Formula & Space group & System & Method & Remark & Substitution energy [eV] \\
\hline
reidite (zirconium silicate) & I4$_1$/a, tetragonal & bromine incorporated on the oxygen sublattice, substitution level 1/16 & r2SCAN & - & 7.90 \\
La$_2$Rh$_4$ZnGe$_3$ & C222, orthorhombic & tin incorporated on the germanium sublattice (4-fold site), substitution level 1/9 & r2SCAN & - & 0.24 \\
hexagonal Sb$_2$Te & P$\bar{3}$m1, trigonal & bromine incorporated on the tellurium sublattice (3-fold site), substitution level 1/12 & HSE06+D3(BJ) & - & 0.12 \\
Ba$_2$CaYTe$_4$ & P2/m, monoclinic & zirconium incorporated on the yttrium sublattice, substitution level 1/4 & PBEsol & - & 2.00 \\
Bi$_2$Sb$_4$STe$_8$ & P1, triclinic & arsenic incorporated on the bismuth sublattice (next to 2 S and 4 Te), substitution level 1/4 & rVV10 & - & 0.68 \\
CuHf$_2$Bi$_3$ & P$\bar{4}$m2, tetragonal & zinc incorporated on the copper sublattice, substitution level 1/4 & PET-OMAD-S (machine-learned potential) & - & -0.39 \\
Ni$_3$ZnC & Pm$\bar{3}$m, cubic & boron incorporated on the carbon sublattice, substitution level 1/8 & r2SCAN & - & -0.24 \\
Ba$_2$SrMgO & P4/mmm, tetragonal & calcium incorporated on the barium sublattice, substitution level 1/12 & MS-PBEl & doubtful: it includes the strain energy of another functional's geometry & -0.01 \\
Ga4As3Bi & P-43m & Sb substituting for Bi, 1 in 4 & rVV10 & doubtful: it includes the strain energy of another functional's geometry & -0.54 \\
Ag2CdSnTe4 & I-42m & Se substituting for Te, 1 in 16 & PBEsol & - & -0.21 \\
CuIn2Bi2 & C2/c & Mg substituting for In, 1 in 12 & PBEsol & - & -0.27 \\
LiH$_2$OCl & Pmma, orthorhombic & sulfur incorporated on the chlorine sublattice, substitution level 1/8 & MS1 & doubtful: it includes the strain energy of another functional's geometry & 2.97 \\
Ti3Sn & Pm-3m & Cu substituting for Sn, 1 in 8 & PBEsol & - & 1.13 \\
KLaTi$_2$O$_6$ & C2/m, monoclinic & sulfur incorporated on the oxygen sublattice (4-fold site), substitution level 1/18 & HSE06 & - & 2.80 \\
RbNbS$_3$ & Cm, monoclinic & iodine incorporated on the sulfur sublattice (site 3 of 4), substitution level 1/18 & LDA & doubtful: it includes the strain energy of another functional's geometry & -0.08 \\
Ta4N5 & I4/m & Y substituting for Ta, 1 in 16 & r2SCAN-L & doubtful: it includes the strain energy of another functional's geometry & -0.60 \\